| Crystal | Case | Functional | Remark | Result |
|---|---|---|---|---|
| α-cristobalite SiO2(101) with 4.9 Q³ silanols/nm² | C atom (in C9H24HfN3O3; bonded to H, N, C and O) of the adsorbed product of the step O-Hf(NEtMe)3* + O3 → O-Hf(NEtMe)2(NMeCHMe-OOOH)* (earlier: Hf(NEtMe)4 binds at O-H and loses NEtMe as HNEtMe), coverage 0.61 per nm² | r2SCAN on r2SCAN+rVV10 geometries | the product may have lower forms | Bader effective charge of carbon in the ground state 0.77 e; final-state Bader charge of C, including the core-hole charge -0.32 e; ΔN_Bader of the adsorbate (core-hole state minus ground state, overestimates charge transfer) 0.08 |
| Ru(0001)-p(2×2)-O (θ = 1/4, hcp sites) | C atom (bonded to H and 2 C; one of 3 alike) of intact adsorbed MgCp2, coverage 0.99 per nm² | r2SCAN on r2SCAN+rVV10 geometries | partly dissociated, with a bond stretched by over 18% | Bader effective charge of carbon in the ground state -0.07 e; final-state Bader charge of C, including the core-hole charge -1.24 e; ΔN_Bader of the adsorbate (core-hole state minus ground state, overestimates charge transfer) 0.56; range (max − min) of C 1s shifts over like atoms in the initial-state approximation 0.36 eV |